Simulation summary

PBE0 gives silicon dioxide (space group No. 5) (under uniaxial strain of -1% in the [010] direction) a theoretical electronic band gap of 8.31 eV. Experiment gives unstrained SiO2 (phase not stated) a band gap of 9.0 eV (300 K).
GGA-PBE gives Pb2ZrTiO6 (space group Amm2) (-2% uniaxial strain along [010]) a m_e* of 0.34 m_0.
RPBE gives a 2D sheet of ZrTiSe4 (both in-plane lattice constants changed by +1%) (remark: doubtful: the gap is so narrow that the bands may be crossed or inverted) a theoretical minimum direct energy gap of 0.144 eV.
SevenNet-l3i5 (machine-learned potential) predicts that PbAl2SnO6 (space group No. 121) has an E_form of -1.98 eV per atom.